Computed values

At the r2SCAN level, hexagonal In2Ti6N7(0001) [P63/mmc, no. 194] shows a work function of 3.2 eV.
According to r2SCAN, tetragonal MgTiON(001) [P4/nmm, no. 129] has a work function of 1.6 eV.